crystal; theory; energy relative to the starting structure [eV]
Si: silicon with 1 C, 1 O, 1 Si and 1 H added, structure 704426; DFT (r2SCAN); -0.07
SiC: 4H-SiC with 1 Al and 3 C added, and 3 Si removed, structure ae31fc; PBEsol; -13.09
HfO2: monoclinic HfO2 with 3 C, 1 F and 1 H added, and 3 O removed, in charge state +2, structure b155f9; DFT (r2SCAN); -0.42
SiO2: α-quartz with 2 C, 1 N and 1 H added, and 2 Si removed, structure b6b00a; PBEsol; -0.54
GaN: GaN with 2 N added, in charge state +1, structure a12789; DFT (r2SCAN); -0.31
Al2O3: α-Al2O3 with 1 Hf added, and 1 Al and 2 O removed, in charge state +1, structure dc0a61; PBEsol; 0.18